Computed values

V2SnO6 [P-31m], spins ferromagnetic | WC | DOS within ~0.4 eV of EF: 0.463 states/eV per atom | spin polarisation in the vicinity of the Fermi level: 78.16 % | largest single-site spin moment (m_max): 0.717 Bohr magnetons
CsO₃Cl [R3m, #160] | HSE06@PBE | calculated band gap: 6.87 eV
In₃Ga₄N₇ [R3m, #160] | HSE06 | calculated minimum vertical band gap: 2.008 eV | hole effective mass mh* harmonically averaged over directions: 0.611 mₑ
Pb3In2Zn2P4 [P-3m1], on the lattice of Pb3Ag2Zn2P4 | AM05 | DOS within ~0.4 eV of EF: 0.239 states/eV per atom
thortveitite-type Lu₂Si₂O₇, [001], [010] shear strain component = +3.38% | r2SCAN | electron band mass: 0.48 mₑ
Ba₂SbAsO₆ [Cm, #8] | TASK | R at 589 nm: 16.59 % | refractive index n (λ = 589 nm): 2.312 | extinction coefficient k at 589 nm: 0.343 | refractive index n (λ = 193 nm): 1.970 | extinction coefficient k at 193 nm: 0.431
Hg₃ZnTe₄ [P4̄3m, #215] | PBEsol | crystal density: 7.469 g/cm³ | mean nearest-neighbour (NN) spacing: 2.709 Å | cell length a: 6.397 Å | ⟨d⟩ from the Zn site to its 4 NNs: 2.646 Å
MgCoO2 [Pmmm] | r2SCAN (remark: doubtful: it includes the strain energy of another functional's geometry) | formation energy per atom: -2.04 eV atom⁻¹